{"compound": "tetragonal Ga5InSb6", "space_group": "P-4m2", "system": "Cd substituting for Ga (Cd_Ga) (site 3 of 3), site fraction 1/10", "method": "DFT (r2SCAN)", "calculated energy gap between occupied and unoccupied states [eV]": 0.000}
{"compound": "tetragonal MoNbO5", "space_group": "P4/nmm", "system": "F substituting for O (F_O) (next to 1 Nb), site fraction 1/20", "method": "AM05", "mean density of states in a window of roughly ±0.4 eV centred on E_F [states/eV per atom]": 0.342}